Calculations on Gd2O2(CO3) (space group Cmcm) with HSE06 hybrid DFT yield a HSE06 frequency of the strongest IR mode of 1515 cm-1, an IR intensity of the strongest mode (HSE06) of 2041 km/mol per formula unit, a summed intensity of all IR-active modes per unit volume with the HSE06 hybrid functional of 68.46 km/mol per Å³, a fraction of the total IR intensity in the strongest line (HSE06) of 29 % and an ω_max(Γ) in HSE06 without LO-TO splitting of 1613 cm-1. With HSE06 hybrid DFT, we obtain for Ba3V2O8 (space group R-3m) a HSE06 frequency of the strongest IR mode of 803 cm-1, an IR intensity of the strongest mode (HSE06) of 4782 km/mol per formula unit, a summed intensity of all IR-active modes per unit volume with the HSE06 hybrid functional of 45.69 km/mol per Å³, a fraction of the total IR intensity in the strongest line (HSE06) of 51 % and an ω_max(Γ) in HSE06 without LO-TO splitting of 899 cm-1.